Q: What does G0W0@r2SCAN give for Li(CF4)2(PF6) [R3]?
A: The calculated direct QP gap (G₀W₀+SOC) is 13.87 eV and the smallest vertical gap minus band gap by single-shot GW including spin-orbit effects is 0.00 eV.

Task: estimate the G0W0@r2SCAN (with r2SCAN's spin-orbit coupling added) result for AcInSe2 [I4_1/amd].
Answer: calculated direct QP gap (G₀W₀+SOC) 1.67 eV and smallest vertical gap minus band gap by single-shot GW including spin-orbit effects 0.54 eV

Q: What does G0W0@r2SCAN (with r2SCAN's spin-orbit coupling added) give for LiGaGe-type lithium zinc antimonide?
A: The calculated direct QP gap (G₀W₀+SOC) is 0.96 eV and the smallest vertical gap minus band gap by single-shot GW including spin-orbit effects is 0.02 eV.

Q: What does G0W0@r2SCAN give for vanadium pentoxide (V2O5) [C2/m]?
A: The calculated direct QP gap (G₀W₀+SOC) is 3.29 eV and the smallest vertical gap minus band gap by single-shot GW including spin-orbit effects is 0.14 eV.